First-principles data

Calculations on NaLi2CuO2 in I4mm with HSE06 hybrid DFT yield a calculated band gap of 4.04 eV.
With GGA-PBE, we obtain for the tungsten rhenium oxide W2ReO9 in Cmmm (+1.5% uniaxial strain parallel to [100]) a lattice constant a of 5.487 Å, a lattice constant b of 16.05 Å, a lattice constant c of 3.818 Å, a density of 6.891 g/cm³, a mean distance to the nearest neighbour of 1.904 Å and a longest distance from Re to its first shell of neighbours of 1.909 Å.
Measurements on CoAl2O4 (Fd-3m) find a = 8.103 Å (spinel, polycrystal). With PBE+U, we obtain for cobalt(II) aluminate spinel a lattice constant a of 8.179 Å.
With GW (G0W0 from PBE), we obtain for caesium lead triiodide in P4/mbm a calculated smallest direct gap of 2.091 eV.
Calculations on Sn3Se2Te in Immm with PET-MAD-S 1.6 (machine-learned potential) yield a formation energy of -0.36 eV per atom.
Calculations on rock-salt InSe in Fm-3m with r2SCAN meta-GGA yield a volume of 25.2 Å³ per atom.
Calculations on CsCl-type LiPd in Pm-3m with DFT-LDA yield a bulk modulus of 101 GPa.
Calculations on the barium tin zirconium oxide Ba2SnZrO6 in P4/mmm with SCAN (remark: doubtful: it includes the strain energy of another functional's geometry) yield a formation energy of -3.10 eV per atom.
Calculations on Sn in Ia-3 with GGA-PBE yield a density of states within about 0.2 eV of the Fermi level of 0.309 states/eV per atom.
Calculations on the strontium niobium tin oxide Sr2NbSnO6 in I4/m with GGA-PBEsol yield a volume of 13.6 Å³ per atom.
As measured, Fe (Im-3m) has a saturation moment per atom of 2.2 μB (bulk). Calculations on alpha-elemental iron with DFT-LDA yield a net magnetic moment of 1.95 μB per atom.
With PBE+D3(BJ), we obtain for InGaSe2 in R3m an elastic constant C33 of 35.71 GPa and an elastic constant C44 of 10.48 GPa.
Calculations on a sheet of SnSe2 with DFT-LDA yield an ionization potential of 6.25 eV.
Calculations on a freestanding sheet of PtSSe (keeping the SnSSe lattice) with GGA-PBEsol (remark: doubtful) yield an electron affinity of 4.98 eV.
With LDA (VWN), we obtain for rock-salt vanadium(IV) carbide (under biaxial strain of +2% in the (001) plane, other dimensions fixed) a density of states within about 0.2 eV of the Fermi level of 0.601 states/eV per atom and a mean Fermi velocity of 4.450 10⁵ m/s.
Calculations on HgMgSeTe in R3m (uniaxially strained by -4.5% along [1-100], zero transverse strain) with GGA-PBEsol (remark: without LO-TO splitting) yield a highest zone-center phonon frequency of 275 cm⁻¹.